Relaxed structures from a DFT study of interstitial Ni inside the layer in free-standing monolayer 2H-MoS2

They can include metastable forms and reference structures, such as a clean host or a free molecule. Learned potentials proposed many of the starting structures, and made any amorphous part.

A slab (Mo36NiS72, charge -1, net moment 1 μB), relaxed in HSE06:
109
Lattice="18.902 0 0 -9.451 16.3696 0 0 0 19" pbc="T T F"
Ni 15.751 0 7.449
S 0.01 1.825 8.439
S 12.591 1.824 8.439
S 15.752 1.883 8.39
S -1.57 4.561 8.448
S 14.171 4.562 8.449
S 3.14 12.72 8.449
S 6.301 12.72 8.439
S 9.461 12.721 8.449
S 4.67 15.428 8.389
S 7.931 15.428 8.39
S -7.86 15.457 8.449
S 1.561 15.457 8.448
S 3.156 1.819 8.453
S 6.301 1.817 8.458
S 9.445 1.819 8.453
S 4.727 4.548 8.457
S 7.874 4.548 8.458
S 1.579 4.551 8.453
S 11.023 4.552 8.453
S -3.15 7.279 8.457
S 0.001 7.281 8.458
S 3.149 7.276 8.458
S 6.301 7.273 8.458
S 9.452 7.276 8.458
S 12.6 7.28 8.458
S -4.724 10.005 8.46
S -1.577 10.004 8.46
S 1.572 10 8.458
S 4.723 9.999 8.453
S 7.878 9.998 8.453
S 11.03 10 8.458
S -6.297 12.729 8.457
S -3.15 12.729 8.46
S -0.004 12.73 8.457
S -4.721 15.459 8.458
S -1.581 15.458 8.458
Mo 0.01 0.007 9.982
Mo 3.154 -0.001 10
Mo 6.301 0 10.004
Mo 9.447 -0.001 9.999
Mo 12.59 0.007 9.982
Mo 15.752 0 9.978
Mo -1.563 2.734 9.982
Mo 1.578 2.729 9.992
Mo 4.727 2.728 10.002
Mo 7.875 2.728 10.002
Mo 11.024 2.73 9.992
Mo 14.165 2.733 9.982
Mo -3.15 5.458 9.996
Mo 0.001 5.46 10
Mo 3.151 5.457 10.002
Mo 6.301 5.456 10.003
Mo 9.45 5.457 10.002
Mo 12.6 5.46 10
Mo -4.725 8.185 10.005
Mo -1.575 8.185 10.004
Mo 1.575 8.185 10.004
Mo 4.725 8.183 10.002
Mo 7.876 8.184 10.002
Mo 11.026 8.185 10.004
Mo -6.3 10.913 10.005
Mo -3.15 10.913 10.006
Mo -0.001 10.913 10.004
Mo 3.148 10.91 10
Mo 6.301 10.91 9.992
Mo 9.453 10.91 10
Mo -7.874 13.64 9.996
Mo -4.725 13.641 10.005
Mo -1.576 13.641 10.004
Mo 1.574 13.64 9.996
Mo 4.727 13.628 9.982
Mo 7.875 13.628 9.983
S 0 1.819 11.531
S 3.147 1.82 11.543
S 6.301 1.818 11.548
S 9.455 1.82 11.543
S 12.601 1.818 11.531
S 15.752 1.809 11.511
S -1.576 4.543 11.539
S 1.575 4.543 11.543
S 4.726 4.548 11.548
S 7.875 4.547 11.548
S 11.027 4.543 11.543
S 14.177 4.544 11.539
S -3.15 7.271 11.547
S 0.001 7.275 11.549
S 3.15 7.275 11.548
S 6.301 7.274 11.548
S 9.451 7.276 11.548
S 12.6 7.274 11.549
S 1.577 10.003 11.549
S 4.728 10.006 11.543
S 7.872 10.006 11.543
S 11.026 10.003 11.549
S -6.305 12.734 11.547
S 0.004 12.734 11.547
S 3.153 12.734 11.539
S 6.301 12.732 11.531
S 9.449 12.735 11.539
S -7.879 15.461 11.539
S -4.725 15.461 11.549
S -1.576 15.461 11.549
S 1.579 15.461 11.539
S 4.734 15.465 11.511
S 7.867 15.465 11.511
S -4.725 10.004 11.551
S -1.576 10.003 11.551
S -3.15 12.731 11.551
